Zn20Cu2Zr (Fd-3m) by r2SCAN (remark: metallic, and in good metals electrons carry most of the heat) => ratio of bulk modulus to shear modulus 2.24, longitudinal speed of sound 4.66 km/s, sound velocity v_T (shear mode) 2.47 km/s, Debye sound velocity v_D 2.76 km/s, Debye temperature 338 K, minimum lattice thermal conductivity 0.91 W/m·K
FeCoSr4O8 (Cmmm) by r2SCAN+U => ratio of bulk modulus to shear modulus 1.73, longitudinal speed of sound 6.33 km/s, sound velocity v_T (shear mode) 3.62 km/s, Debye sound velocity v_D 4.02 km/s, Debye temperature 507 K, minimum lattice thermal conductivity 1.4 W/m·K
Pt7In3 (C2/m) by r2SCAN (remark: metallic, and in good metals electrons carry most of the heat) => ratio of bulk modulus to shear modulus 3.80, longitudinal speed of sound 3.99 km/s, sound velocity v_T (shear mode) 1.76 km/s, Debye sound velocity v_D 1.99 km/s, Debye temperature 232 K, minimum lattice thermal conductivity 0.65 W/m·K
Zn17ZrSc (R3m) by r2SCAN (remark: metallic, and in good metals electrons carry most of the heat) => ratio of bulk modulus to shear modulus 1.59, longitudinal speed of sound 5.11 km/s, sound velocity v_T (shear mode) 2.99 km/s, Debye sound velocity v_D 3.31 km/s, Debye temperature 402 K, minimum lattice thermal conductivity 1.0 W/m·K
TbZn3 (Pnma) by r2SCAN (remark: metallic, and in good metals electrons carry most of the heat) => ratio of bulk modulus to shear modulus 1.87, longitudinal speed of sound 4.12 km/s, sound velocity v_T (shear mode) 2.30 km/s, Debye sound velocity v_D 2.56 km/s, Debye temperature 291 K, minimum lattice thermal conductivity 0.71 W/m·K
RuCo5Mn6 (Immm) by r2SCAN (remark: metallic, and in good metals electrons carry most of the heat) => ratio of bulk modulus to shear modulus 1.93, longitudinal speed of sound 6.33 km/s, sound velocity v_T (shear mode) 3.50 km/s, Debye sound velocity v_D 3.90 km/s, Debye temperature 509 K, minimum lattice thermal conductivity 1.4 W/m·K
RhMo2V5 (I4/mmm) by r2SCAN (remark: metallic, and in good metals electrons carry most of the heat) => ratio of bulk modulus to shear modulus 2.45, longitudinal speed of sound 6.60 km/s, sound velocity v_T (shear mode) 3.39 km/s, Debye sound velocity v_D 3.80 km/s, Debye temperature 472 K, minimum lattice thermal conductivity 1.3 W/m·K
K2NiF4-type FeK2F4 by r2SCAN+U => ratio of bulk modulus to shear modulus 2.34, longitudinal speed of sound 4.95 km/s, sound velocity v_T (shear mode) 2.58 km/s, Debye sound velocity v_D 2.89 km/s, Debye temperature 341 K, minimum lattice thermal conductivity 0.89 W/m·K
CuPd6La2 (C2/m) by r2SCAN (remark: metallic, and in good metals electrons carry most of the heat) => ratio of bulk modulus to shear modulus 3.80, longitudinal speed of sound 4.06 km/s, sound velocity v_T (shear mode) 1.79 km/s, Debye sound velocity v_D 2.02 km/s, Debye temperature 227 K, minimum lattice thermal conductivity 0.60 W/m·K
orthorhombic TaLaO4 by r2SCAN => ratio of bulk modulus to shear modulus 1.96, longitudinal speed of sound 5.51 km/s, sound velocity v_T (shear mode) 3.04 km/s, Debye sound velocity v_D 3.39 km/s, Debye temperature 422 K, minimum lattice thermal conductivity 1.1 W/m·K
SnInLa14 (P4/mmm) by r2SCAN (remark: metallic, and in good metals electrons carry most of the heat) => ratio of bulk modulus to shear modulus 1.45, longitudinal speed of sound 2.95 km/s, sound velocity v_T (shear mode) 1.77 km/s, Debye sound velocity v_D 1.96 km/s, Debye temperature 178 K, minimum lattice thermal conductivity 0.34 W/m·K
Co5Ta (Cmmm) by r2SCAN (remark: metallic, and in good metals electrons carry most of the heat) => ratio of bulk modulus to shear modulus 2.20, longitudinal speed of sound 5.70 km/s, sound velocity v_T (shear mode) 3.03 km/s, Debye sound velocity v_D 3.39 km/s, Debye temperature 445 K, minimum lattice thermal conductivity 1.3 W/m·K